| Formula | Space group | System | Functional | IP [eV] |
|---|---|---|---|---|
| ordered Ge0.75Si0.25 | No. 25 | (010) facet, 6.5 Å slab, dangling bonds saturated with H | DFT (LDA) | 4.11 |